At the HSE06 hybrid DFT level, Lu4ZrAg5 (P4/mmm) (+5.4% shear strain between [001] and [110]) shows a mean density of states in a window of roughly ±0.2 eV centred on E_F of 0.609 states/eV per atom, an E_strained − E_unstrained of 8.711 meV/atom and a shearing stress of 2.280 GPa.
According to vdW-DF2, Sr2CdGeN (P2_1/m) (-3% biaxial strain in the (001) plane) has a mean density of states in a window of roughly ±0.2 eV centred on E_F of 0.425 states/eV per atom.
According to AM05, NiAs-type AlAs (+2% biaxial strain in the (0001) plane) has a mean density of states in a window of roughly ±0.2 eV centred on E_F of 0.177 states/eV per atom, a Fermi-surface average of v_F of 7.372 10⁵ m/s, an E_strained − E_unstrained of 5.807 meV/atom and a mean in-plane stress σ_∥ (positive = tensile) of 2.944 GPa.
According to DFT-LDA, Nb2CSe2 (R-3m) (started as R-3m) has a mean density of states in a window of roughly ±0.2 eV centred on E_F of 0.230 states/eV per atom.